Simulation summary

formula	symmetry	system	method	result
Ba3MoO6	P2_1/c	-	a calculation of effective masses (r²SCAN on HSE06's structure, without spin-orbit coupling)	absolute CBM offset between spin channels 0.00 eV; energy of the next band above the CBM at the same k-point, relative to the CBM 0.33 eV; minimum VB1–VB2 splitting over states near the VBM 0.00 eV; smallest principal effective mass of holes 3.24 mₑ; effective hole mass m_h* along the direction of largest mass 7.58 mₑ; energy separation between the VBM and the opposite-spin valence band edge 0.00 eV
SnSiTe3	P-31m	-	r²SCAN+rVV10	cutoff MFP giving half of the total lattice thermal conductivity at 300 K by the BTE with the r2SCAN meta-GGA 34.3 nm; τ_4ph⁻¹/τ_tot⁻¹ for heat-carrying modes (r2SCAN-BTE, T = 300 K) 6.6 %
Sr2PrSbO6	P21/c	(100) surface	r2SCAN	surface energy per unit area 1.14 J/m2
wurtz-stannite Cu2MgSiS4	-	-	MPB, on r²SCAN+rVV10 with the gap of HSE06	shortest wavelength with anomalous dispersion in a waveguide 675 nm